Sr2IrGa in R3m by DFT (r2SCAN) → second-highest principal plasma energy divided by the highest 1, solar absorptance of a flat surface 44 %, visible light transmission (VLT) at 10 nm film thickness 35 %, −Re(ε)/Im(ε) at a wavelength of 633 nm 0.02, reflectance (633 nm) 40 %, difference in %R between polarizations (λ = 633 nm) 27 points
ordered RhIn0.75Ga0.25 in P4/mmm by r2SCAN+rVV10 → bulk elastic modulus 187 GPa
ordered BaHf0.75Ti0.25O3 in P4/mmm by DFT (r2SCAN) → total magnetic moment per atom 0.0 μ_B/atom
germanium (Ge) in P4_32_12 by DFT (r2SCAN) → E_form 0.2 eV atom⁻¹
Ta4Nb2C5 in C2/m by DFT (r2SCAN) → electrical resistivity of a square nanowire 8 nm wide at 300 K (r2SCAN) 45.3 μΩ-cm
BeGeN2 in Pna2_1 by a thermal average over PBEsol's bands (fitted to HSE06's, with spin-orbit coupling) → hole transport effective mass m*σ from HSE06 bands 1.248 m_e
Lu2PtN2 in I4/mmm by DFT (r2SCAN) → calculated band-gap energy 0.0 eV
ordered GaTe0.5S0.5 in P3m1, (11-20) slab by r2SCAN+rVV10 (remark: perhaps lowered by a distortion) → surface energy per unit area 0.3 J/m2